Simulation summary

| Formula | Space group | Case | Theory | Remark | Result |
|---|---|---|---|---|---|
| rhombohedral (R3m) InGaZnO4 in which 6.25% of the Ga is replaced by Ge ([Ge] = 7.7×10²⁰ cm⁻³) | - | crystalline, Ga and Zn in distinct layers, ordered neutral dopants, lattice constants fixed at pristine r2SCAN values, SOC neglected | r2SCAN meta-GGA | the same calculation in HSE06 missed its lab check | calculated bandgap shift upon doping, measured between the host-like band edges -0.054 eV |
| Al(N(CH3)2)2Cp adsorbed on Al-terminated Al3Ta(110) | - | - | rev-vdW-DF2 | - | adsorption-induced change in zero-point energy 0.08 eV; Bader charge on the adsorbate (net) -1.05 e; change in work function due to adsorption of one adsorbate per 1.86 nm² -0.64 eV; highest adsorbate normal-mode frequency (harmonic approximation) 3159 cm^-1 |
| Cu + La system (two neutral atoms in free space) | - | lowest-energy electronic state found | scalar-relativistic r2SCAN | - | HOMO energy at 0.7 Å -3.19 eV; HOMO energy at 0.8 Å -2.99 eV; HOMO energy at 0.9 Å -3.17 eV; HOMO energy at 1 Å -3.33 eV; HOMO energy at 1.1 Å -3.47 eV; HOMO energy at 1.2 Å -3.55 eV |
| single Ru adatom on Cu(100) covered by one pseudomorphic Zn layer | - | - | r2SCAN+rVV10 | this method missed its lab check on metal adatoms; the adatom is metastable, as it's lower once it enters or rearranges the surface; the adatom is partly embedded, or the surface buckles under it; functionals disagree on its spin; the added element's arrangement is assumed | adatom binding energy relative to the free atom (negative = bound) -4.432 eV |
| gas-phase reaction CoF → Co + F | - | - | a collision-limit estimate on CCSD(T)//PBE0-D3(BJ) | not checked against measurements; a large T1 diagnostic | maximum possible log10 k∞ at 200 °C, k∞ in s⁻¹ -26.9; maximum possible log10 k∞ at 300 °C, k∞ in s⁻¹ -19.5; maximum possible log10 k∞ at 400 °C, k∞ in s⁻¹ -14.3 |
| polar orthorhombic (Pca21) ZrO2 with Ba on 3.12% of the cation sites and compensating vacancies on 1.56% of the O sites | - | (111) film at -2% biaxial strain, one quasi-random Zr31BaO63 cell, single domain, axis 1 the long one and 3 along the polarization as counted from fluorite | DFT (PBEsol) | not checked against measurements | d33,eff of a clamped film along the film normal -4.43 pm/V |
| product complex for the gas-phase ligand-exchange reaction AlH(CH3)2 + AlCl3 → AlH(CH3)Cl + Al(CH3)Cl2 | - | multiplicity = 1 | ωB97M-V//ωB97X-D3(BJ) | not checked against measurements | 298 K enthalpy referenced to the isolated reactants -155.4 kJ/mol |
| threefold-coordinated Si atom with one dangling bond and three O neighbours, near the interface between SiO2 and Si0.5Ge0.5(001) strained to the Si lattice | - | 3.6 Å into the amorphous SiO2 from interface 2, total charge 0, reaction: Si• + HF → Si-F + H | RPBE | one path at one site in one model; the released atom ends up bonded, not free; not checked against measurements | EIS − E(DB⁰) − E(HF, gas) -0.05 eV; E(separated products) − E(separated reactants) -0.68 eV |
| an O vacancy in amorphous In-Ga oxide (In:Ga = 2:1) | - | 180-atom sample no. 4 | DD-PBE0 | a learned potential made the glass; not checked against measurements | percolation threshold energy for long-range hopping above the most stable site, charge state +2 1.49 eV |
| bare TiN(100) | - | reaction Et2S → C4H9S* + H* (by C-H scission, with the H going to the surface's N; Et2S = diethyl sulfide), 1.16 nm² cell | optB88-vdW//r2SCAN+rVV10 | r2SCAN+rVV10 missed its lab check on barriers | activation energy from the adsorbed state 1.31 eV; ΔE‡ relative to the separated reactants 0.25 eV |
| the gas-phase dissociative ionization e⁻ + Ni(OH)(Me-amd) → Ni(OH) + Me-amd⁺ (rearranged) + 2 e⁻ | - | Me-amd: N,N'-dimethylacetamidinato | B2GP-PLYP-D3(BJ)//ωB97X-D3(BJ) | not checked against measurements; spin-contaminated; an electronic state is unsure | minimum energy thermochemically required for the reaction at 0 K 12.29 eV |
| NH3 adsorbed on the Mo/N-terminated (001) surface of β-Mo2N | - | - | RPBE//rev-vdW-DF2 | the same calculation in rev-vdW-DF2 missed its lab check; the program warned about an electronic state | binding energy to the surface (negative if bound) -0.73 eV |
| aqueous [Y(H3SiO4)(H2O)7]²⁺ ion | - | dodecahedral, singlet, ligand bound by 1 O, protonated at O ×3; ligand, in any protonation state: silicate | B3LYP-D4/C-PCM with no outer waters | - | bond distance R(Y–O) to the ligand 2.194 angstrom; shortest Y–OH2 bond length 2.404 angstrom; maximum Y–O distance to coordinated water 2.472 angstrom |
| the gas-phase oxidative addition Ir(MeCp) + CH4 → IrH(MeCp)(CH3) | - | - | transition-state theory with Eckart tunneling on ωB97M-V//ωB97X-D3(BJ) | this method missed its lab check on rates; a lower saddle may exist; one step's saddle wasn't found in DFT; needs a change of spin, so may be far slower; overstated, as the saddle lies below the reactants; may be far slower at low pressure; strong spin-orbit coupling is left out | log10 of the HPL rate coefficient (cm³ molecule⁻¹ s⁻¹) on the singlet PES at 100 °C -9.3; log10 of the HPL rate coefficient (cm³ molecule⁻¹ s⁻¹) on the singlet PES at 200 °C -9.3; log10 of the HPL rate coefficient (cm³ molecule⁻¹ s⁻¹) on the singlet PES at 300 °C -9.6; log10 of the HPL rate coefficient (cm³ molecule⁻¹ s⁻¹) on the singlet PES at 400 °C -10.0 |
| gaseous ScH3 | - | name: scandium trihydride | binary-encounter-Bethe (BEB) theory on Hartree-Fock orbitals with an ωB97M-V threshold | not checked against measurements; Hartree-Fock's electronic state may differ from DFT's | σ_max (total electron-impact ionization) 5.88 Å²; electron kinetic energy at the ionisation cross-section peak (E_peak) 56 eV |
| the gas-phase dissociative ionization e⁻ + PdBr2 → PdBr + Br⁺ + 2 e⁻ | - | - | CCSD(T)//ωB97X-D3(BJ) | not checked against measurements | minimum energy thermochemically required for the reaction at 0 K 13.59 eV |
| gaseous SnEt4 | - | name: tetraethyltin | ωB97M-V//ωB97X-D3(BJ) | - | C 2p character of the orbital vacated on vertical ionization 65 %; Sn 5p character of the orbital vacated on vertical ionization 18 %; H 1s character of the orbital vacated on vertical ionization 13 %; root-mean-square (RMS) radius of the orbital from which the electron is removed in vertical ionization 2.3 angstrom |
| zinc-blende Ge0.5Si0.5 | F-43m, #216 | O interstitial defect, ordered structure, neutral defects at 1 × 10²⁰ cm⁻³, 300 K, RTA | PBEsol (partly with r2SCAN force constants) + T-matrix and Boltzmann transport | the same calculation in r2SCAN missed its lab check; from a small supercell, whose images affect the defect strongly; the real, disordered material conducts heat much less well; rough, as an atom is too loosely held to be harmonic | phonon frequency at 50% thermal conductivity accumulation 1.6 THz; mean free path below which phonons carry 50% of the heat 940 nm |
| orthorhombic Si2N2O | Cmc2_1, #36 | defect pair of a B atom occupying a Si lattice site and a N vacancy, charge -1, spin 1/2, about C1 symmetry, nucleus: N with 3 Si at 1.71 to 1.83 Å, 3.2 Å from the atom with the most spin | HSE06 hybrid DFT | this charge is never the stable one | a_iso(¹⁴N) 28.4 MHz; nitrogen-14 anisotropic hyperfine parameter (A∥ − a)/2 1.63 MHz; ¹⁴N NQCC -2.35 MHz; asymmetry parameter of the electric-field-gradient (EFG) tensor 0.39; atomic spin population (Voronoi partitioning) 0.045 electrons; s-orbital spin population in the atom's PAW sphere 0.009 electrons |
| wurtzite GaN alloyed with Er at 50% of the cation sites | - | zero external stress, random alloy modelled by one Ga24Er24N48 SQS | r2SCAN+rVV10 | not checked against measurements | basal-plane static dielectric constant at fixed strain 11.86; c-axis static dielectric constant, strain-clamped 15.61 |
| a-Si3N4 surface bearing 4.3 NH2 groups and 4.3 NH groups per nm² | - | reaction imidazole → N2C3H3* + H* (by N-H scission, opening one of the surface's Si-N bonds), 1.16 nm² surface unit cell, gas-phase pressure of 10 Pa | transition-state theory on r2SCAN+rVV10 | this method missed its lab check on sticking probabilities; its edge-sharing tetrahedra may be unusually reactive; one patch of a glass that a learned potential made; the product can fall back, so it assumes a further step that takes 1 s; the slab has a lower form | log10 of the net rate per site in s⁻¹ at 150 °C, ignoring competing reactions -4.5; log10 of the net rate per site in s⁻¹ at 250 °C, ignoring competing reactions -6.1; log10 of the net rate per site in s⁻¹ at 350 °C, ignoring competing reactions -7.2; log10 of the net rate per site in s⁻¹ at 450 °C, ignoring competing reactions -8.0 |
| NiCp adsorbed on Ni/Si-terminated NiSi(111) | - | - | rev-vdW-DF2 | - | closest Ni(ads)–Si(surf) contact 2.29 angstrom; shortest adsorbate-surface Ni-Ni bond length 2.62 angstrom; longest Ni–C bond in the adsorbed species 2.16 angstrom; longest intra-adsorbate C-C bond length 1.44 angstrom |
| Cu2O(100) with 5.6 bridging OH per nm² (a model of copper's native oxide) | - | reaction C3H9Si* + H2O → C3H10OSi + H* at a full inhibitor layer of (dimethylamino)trimethylsilane (bound by SiMe3(NMe2) + H* → SiC3H9* + C2H7N; 2.8 per nm²), 1.43 nm² cell, gas at 10 Pa | transition-state theory on optB88-vdW//r2SCAN+rVV10 | r2SCAN+rVV10 missed its lab check on layers' densities and losses; with estimated vibrations | log10 of the net rate per site in s⁻¹ at 150 °C, ignoring competing reactions -11.6; log10 of the net rate per site in s⁻¹ at 250 °C, ignoring competing reactions -8.8; log10 of the net rate per site in s⁻¹ at 350 °C, ignoring competing reactions -6.8; log10 of the net rate per site in s⁻¹ at 450 °C, ignoring competing reactions -5.4 |
| zinc-blende GaP | F-43m, #216 | Ga self-interstitial, charge 0, spin 1/2, about Cs symmetry, nucleus: P with 4 Ga at 2.35 to 2.36 Å, 5.31 Å from the atom with the most spin, mean of 2 alike | HSE06 hybrid DFT | this charge is never the stable one; the state is in doubt; the isotropic part lacks core polarization | A_iso(³¹P) 49.5 MHz; ³¹P anisotropic hyperfine coupling constant b (A∥ = a + 2b) 4.08 MHz |